formula, symmetry, case, theory, remark, result
ZnInGaO4, R3m, Na on Zn's site, DD-RSH-CAM, -, "d_min(Na–O), q = +1 2.06 Å; displacement of Na from the lattice site in charge state +1 0.44 Å; d_min(Na–O), q = 0 2.15 Å; displacement of Na from the lattice site in charge state 0 0.08 Å; d_min(Na–O), q = -1 2.17 Å; displacement of Na from the lattice site in charge state -1 0.04 Å"
added Ag atom in a-W2N, -, "seeded in the largest open-volume sites and relaxed, site-averaged", r2SCAN, this method missed its lab check; a learned potential made the glass; other atoms move most in some hops; the glass settled further at some sites; single hops understate the barrier to diffusion, lowest single-hop migration barrier 1.85 eV; saddle-point solution energy of the lowest-barrier hop vs. bulk Ag 3.28 eV
uncovered W(100) substrate, -, "one impact of a neutral 8 eV He atom, incident along the normal, on a line that passes 0.77 Å from W at the top and 1.23 Å from W 1.5 Å below the top, slab at 0 K", r2SCAN molecular dynamics, "not checked against measurements; one trajectory, not a mean", number of substrate bonds left broken 0.00
the fifth transition state in the aqueous cleavage of the Si-N bond of Si(NH2)2(OH)-NHSiH3 (a cluster model of silicon nitride) by F⁻ with NH4⁺, -, "3 further explicit waters, etchant at 1 mol/L, its parts already together, associative path; at this point: Si-N breaks", ωB97M-V/SMD//B3LYP-D4, -, Si-N Wiberg bond order (bond to the leaving group) 0.20; central Si atomic charge (IAO) 1.82 e; intrinsic atomic orbital (IAO) charge of the departing nitrogen -0.97 e
amorphous 1:1:4 indium-gallium-zinc oxide, -, "O atom (bonded to 1 In and 2 Ga; 1.89 Å from the defect) at interstitial H (charge +1; as a hydroxyl; nearest metals Ga at 2.4 Å, Zn at 2.6 Å, In at 2.6 Å, Ga at 3.1 Å and Ga at 3.5 Å)", HSE06 on r2SCAN geometries, such values missed their lab check; a learned potential made the glass, C_Q(¹⁷O) 3.84 MHz
reaction Ru(C2H5)Cp(CO)2* → Ru(C2H5)Cp(CO)* + CO* on Ru(10-15), -, -, r2SCAN+rVV10//rev-vdW-DF2, this method puts whole depositions too far uphill, ΔE_rxn (species adsorbed separately) -1.88 eV
tetragonal barium titanate, P4mm, interstitial C atom (C_i), r2SCAN with HSE06 band edges, the perfect host is probably unstable at 0 K; a lower state may be missing; the host's gap is unsure, transition level (+4/+2) above E_v 2.70 eV; transition level (+4/+2) below E_c 0.61 eV; transition level (+2/0) above E_v 2.71 eV; transition level (+2/0) below E_c 0.60 eV
a free-standing (100) film of 8 cation layers cut from tetragonal (P42/nmc) Hf0.5Zr0.5O2, -, "indexed on a 3.6 × 3.6 × 5.2 Å cell, Hf and Zr in alternate planes, with 1 H2O taken up on each face per 37 Å² cell", r2SCAN+rVV10, not checked against measurements; it may have no barrier to the lower form; only metastable, in-plane polar displacement of cations relative to anions at the film centre (magnitude) 0.022 Å; magnitude of the out-of-plane cation–anion polar displacement at the film center 0.001 Å
single Mo adatom on Ge-substituted Cu(100) (Ge in 1/4 of the top layer), -, -, transition-state theory on RPBE with r2SCAN+rVV10's prefactor, "not checked against measurements; the adatom is metastable, as it's lower once it enters or rearranges the surface; the added element's arrangement is assumed", "rate constant k_hop(25 °C) per path, easiest direction 1800 s⁻¹; rate constant k_hop(100 °C) per path, easiest direction 130000 s⁻¹; rate constant k_hop(250 °C) per path, easiest direction 1.7e+07 s⁻¹; rate constant k_hop(400 °C) per path, easiest direction 2.6e+08 s⁻¹"
"Si(111) capped by a monolayer of F, one on each topmost Si", -, "etch step (*Si)3SiF + HF(g) → (*Si)2SiF2 + *SiH (HF breaking the Si-Si back bond), cell area 1.15 nm²", transition-state theory on ωB97M-V//r2SCAN+rVV10, r2SCAN+rVV10 missed its lab check on barriers, "log10 of the reaction rate per free site (s⁻¹) from the gas at 1 Torr and 25 °C -23.4; log10 of the reaction rate per free site (s⁻¹) from the gas at 1 Torr and 250 °C -12.1; log10 of the reaction rate per free site (s⁻¹) from the gas at 1 Torr and 600 °C -6.0; log10 of the surface reaction rate constant in s⁻¹ at 25 °C, from the adsorbed state -15.7"
Hf(OH)2 → Hf(OH) + OH (gas phase), -, -, ωB97M-V//ωB97X-D3(BJ), not checked against measurements, D_0 5.61 eV
Y_Zr–V_O pair at the 180° domain wall lying in the (100) plane of the polar o-phase (Pca2₁) of ZrO2, -, "with the tetragonal pattern reversed and the polar layers in register, charge +1, defect at (0, 0, 0) and (0.25, -0.25, -0.25) of the non-polar parent's cell, 3-fold O site, one defect per 51 Å² of wall", r2SCAN on r2SCAN+rVV10 geometries, "not checked against measurements; the wall slides freely from some places; the wall is held partway through a step, so it depends on the defects' spacing; uncorrected for its images' field, which can attract the wall", "defect binding energy at the domain wall, where positive values favour binding 0.906 eV"
transition state of the gas-phase oxidative addition Rh(acac) + NH3 → RhH(acac)(NH2), -, triplet path; acac: acetylacetonate, ωB97X-D3(BJ), -, imaginary frequency magnitude 1144 cm^-1; Hirshfeld group charge Q of the atoms originating from the first reactant 0.02 e; net spin population on the first reactant fragment 1.75
Ni(cyclo[CCHCHCHCH])(CH2CHCH2) adsorbed on Al/Ni-terminated NiAl(110) precovered with 0.6 Ni(Cp) per nm², -, A = 1.64 nm², rev-vdW-DF2, -, adsorbate net charge from Bader charge analysis -0.98 e; work-function difference between the surface with and without the adsorbate -0.42 eV; harmonic ν_max of the adsorbate 3126 cm^-1
NiI2 on Ni(111), -, -, rev-vdW-DF2, -, "ΔE_ZPE,ads 0.02 eV; adsorbate net charge from Bader charge analysis -0.19 e; ΔΦ upon adsorption (1 adsorbate per 0.85 nm²) -0.67 eV; harmonic ν_max of the adsorbate 226 cm^-1"
the gas-phase dissociative electron attachment e⁻ + H2Se → SeH + H⁻, -, -, B2GP-PLYP-D3(BJ)//ωB97X-D3(BJ), not checked against measurements, thermochemical reaction threshold ΔE(0 K) 2.69 eV
oxidative attack of Br2 on the Al–Sb bond of the Al(OH)2(H2O)–SbH2 cluster model of AlSb in water, -, "3 additional explicit water molecules, 1 M etchant, single-step oxidation", ωB97M-V/SMD//B3LYP-D4, "this method missed its lab check; the metal has fewer neighbors than in many solids, so may react far more easily than its film; the metal may hold too few waters; ωB97M-V's barriers on metals are below measured ones", "gas-phase electronic energy component of the Gibbs free energy of activation at 25 °C -29.3 kJ mol⁻¹; solvation contribution to the Gibbs free energy of activation (implicit solvent, 25 °C) -16.0 kJ mol⁻¹; zero-point component ΔE_ZPE of the Gibbs activation energy at 25 °C 10.4 kJ mol⁻¹; thermal enthalpy part of the Gibbs energy barrier at 25 °C -5.3 kJ mol⁻¹; −TΔS‡ at 25 °C 68.9 kJ mol⁻¹"
amorphous 4:2:3 indium-gallium-zinc oxide, -, "In atom (with a share of the trapped electrons; neighbours O at 2.17, 2.25, 2.28 and 2.53 Å; nearest metal In at 3.10 Å; 3.25 Å from the defect) at an O vacancy (charge 0; the missing O was bonded to 2 In and 2 Zn; nearest metals In at 2.1 Å, Zn at 2.1 Å, Zn at 2.6 Å, In at 3.2 Å and In at 3.5 Å)", r2SCAN, "such values missed their lab check, which had only other elements; a learned potential made the glass; it may ionize in a larger cell; includes a lasting rearrangement of the glass", ¹¹⁵In quadrupole coupling C_Q (eQV_zz/h) -279 MHz; η (EFG) 0.46
rock salt AlN with Li on 4.17% of the cation sites and Ti on 8.33% of the cation sites, -, "stress-free, one quasi-random Al42Ti4Li2N48 cell", r2SCAN+rVV10, -, volume/cation 16.75 Å^3
gaseous NbH5, -, name: niobium pentahydride, ωB97M-V//ωB97X-D3(BJ), -, H 1s contribution to the orbital from which the electron is removed in vertical ionisation 57 %; Nb 4d contribution to the orbital from which the electron is removed in vertical ionisation 39 %; rms radius of the hole orbital for vertical ionization 1.5 Å
clean TiN(100), -, "(1-ethyl-1,4-cyclohexadiene)(ethylbenzene)ruthenium adsorbed on a full inhibitor layer of butanal (bound by butanal → C4H7O* + ½ H2; 5.6 per nm²), less one molecule per cell,, 1.78 nm² surface unit cell, gas-phase pressure of 10 Pa", transition-state theory on r2SCAN+rVV10, not checked against measurements; with estimated vibrations, "log10 of the equilibrium fractional coverage by the intact molecule at 250 °C, ignoring reactions -8.8"
"Ni(CO)4/NiSi(010) adsorption system, bare substrate, Pnma axes with b < a and b < c", -, "undissociated, 0.89 molecules/nm²", r2SCAN+rVV10, "not checked against measurements; partly dissociated, with a bond stretched by over 18%; the thin slab distorts; the surface is metastable, as it has a lower form; at best metastable, as a reacted form is lower in r2SCAN+rVV10", E_ads (negative for stable adsorption) -1.77 eV
BaRu2Ge2, Fddd, "r2SCAN-relaxed structure, a < b < c", LAK, -, ballistic conductance per unit area across the (001) plane 0.0838 ×10¹⁵ S/m²; ballistic conductance per unit area across the (100) plane 0.135 ×10¹⁵ S/m²; ballistic conductance per unit area across the (010) plane 0.172 ×10¹⁵ S/m²; ballistic conductance per unit area across the (110) plane 0.139 ×10¹⁵ S/m²; ballistic conductance per unit area across the (101) plane 0.126 ×10¹⁵ S/m²; ballistic conductance per unit area across the (011) plane 0.143 ×10¹⁵ S/m²
"bare Si0.5Ge0.5(100), with buckled dimers (p(2×2))", -, "etch step (*Ge)2(*SiBr)GeBr → (*Ge)2GeBr2 + *Si (Br moving from its neighbour; once the site has reacted with 1 Br2), cell area 1.22 nm²", r2SCAN+rVV10, this method missed its lab check on barriers; a higher saddle may lie on the way; one random arrangement of the alloy; other bonds change too; the product isn't quite the equation's; the saddle covers only a later part of the step; the saddle covers only part of the step, reverse reaction barrier 0.18 eV
hafnium tin carbide MAX phase, -, crystal structure from r2SCAN, r2SCAN+SOC + Boltzmann transport with a constant mean free path, the same calculation in r2SCAN missed its lab check, "ordinary Hall coefficient for B ∥ a and ω_cτ ≪ 1 at 295 K (R_H < 0 for electrons) -2.35 ×10⁻¹⁰ m³/C; R_H (ordinary, B → 0, B ∥ c, T = 295 K, negative if electron-like) -1.37 ×10⁻¹⁰ m³/C; ordinary R_H at 295 K (low-field limit, directional average, negative if electron-like) -2.02 ×10⁻¹⁰ m³/C"
reactant complex of the gas-phase reaction Hf(CH3)2Cp2 + Si(O)(OSiH3)2 → Hf(OSi(CH3)(OSiH3)2)(CH3)Cp2, -, "singlet; second reactant: a molecular model of a silanone, which is an Si=O; surface modeled: silica", ωB97X-D3(BJ), -, d(Hf–C) for the bond broken by the reaction 2.46 Å; Mayer bond order of the Hf–C bond broken in the reaction 0.63; Hf-O bond distance (bond that forms during the reaction) 4.42 Å; Hf-O Mayer bond order (bond formed by the reaction) 0.02; Si-C bond distance (bond that forms during the reaction) 1.94 Å; Si-C Mayer bond order (bond formed by the reaction) 0.83
m-hafnium oxide, -, "interstitial Ti atom (Ti_i), charge -1, spin 1/2, about C1 symmetry, nucleus: Hf with 7 O at 2.03 to 2.27 Å, 5.09 Å from the atom with the most spin", r2SCAN on HSE06 geometries, -, net unpaired spin inside the atomic Voronoi polyhedron 0.007 electrons
Si substituting for Ti at the asymmetric 82° grain boundary (-1 3 -2)/(-1 0 1) in C54 TiSi2, -, "lowest arrangement found, 4.97 antisite atoms per nm², with a the shortest axis and c the longest", PBEsol + Landauer transport, the same calculation in r2SCAN missed its lab check on pure metals' clean boundaries, area-specific resistance 2.52 fΩ m²; 1 − T̄ for electrons incident from the (-1 3 -2) grain (T̄ = mean transmission probability) 61.2 %; 1 − T̄ for electrons incident from the (-1 0 1) grain (T̄ = mean transmission probability) 62.1 %; Landauer G/A 0.2442 ×10¹⁵ S/m²
(101) surface of α-cristobalite SiO2 with a single-silanol density of 4.9 nm⁻², -, "etch step (*O)3Si(CH3) + HF(g) → (*O)2SiF(CH3) + *OH (HF breaking the Si-O back bond), in-plane cell area of 1.63 nm²", r2SCAN+rVV10, -, Si–F distance of the newly created bond at the product geometry 1.61 Å; O–H distance of the newly created bond at the product geometry 0.96 Å
the gas-phase dissociation PMe2(NHMe)⁺ → PMe2 + NHMe⁺ (rearranged), -, -, ωB97M-V//ωB97X-D3(BJ), not checked against measurements, dissociation energy (T = 0 K) 1.85 eV
MoO2F2 adsorbed on Mo(111), -, -, RPBE//rev-vdW-DF2, the same calculation in rev-vdW-DF2 missed its lab check, "adsorption energy (negative values indicate binding) -3.85 eV; formation energy taking Mo(s), HF(g), H2O(g) and H2(g) as the reference states -4.57 eV"
gas-phase ion-pair formation e⁻ + GaH(NEtMe) → Ga(NEtMe)⁺ + H⁻ + e⁻, -, -, r2SCAN-D4//ωB97X-D3(BJ), not checked against measurements, thermochemical reaction threshold ΔE(0 K) 8.01 eV